We ran DFT-LDA on cubic zirconium nitride in Fm-3m, cubic (in the TiN lattice) and found that its elastic constant C44 is 129.0 GPa, its Poisson's ratio (Hill average) is 0.332, its longitudinal speed of sound in a polycrystal is 10.56 km/s, its transverse speed of sound in a polycrystal is 5.301 km/s and its elastic Debye temperature is 846.4 K. Measurements on unstrained ZrN (B1, Fm-3m) find a Debye temperature of 515 K (calorimetric, computed per mole of metal atoms only, low-temperature specific heat).
We ran GGA-PBE on CrFe3O6 in R3 and found that its volume is 10.0 Å³ per atom.
We ran PBE+D3(BJ) on trigonal Bi1 Sb5 Te6 in P3m1, trigonal and found that its volume is 31.5 Å³ per atom.
When monoclinic Hf1 S8 V1 Zr2 in C2/m, monoclinic is calculated with MACE-MPA-0 (machine-learned potential), the formation energy is -1.31 eV per atom.
We ran GGA-PBE on tetragonal Ge2 Pb1 Si1 in P-4m2, tetragonal (P-4m2-ordered) and found that its volume is 27.1 Å³ per atom.
We ran HSE06@PBE on orthorhombic ordered RbCl0.6Br0.4 in Immm, orthorhombic (+0.5% (001) biaxial strain) and found that its calculated band gap is 5.68 eV.
We ran MS2 on tetragonal Al2 Ba1 Hf1 O6 in P4/mmm, tetragonal (in the SrAl2HfO6 lattice) and found that its calculated smallest direct gap is 2.800 eV.
We ran GW (G₀W₀@PBEsol) on trigonal Al3 B1 N4 in P3m1, trigonal and found that its calculated smallest direct gap is 5.692 eV.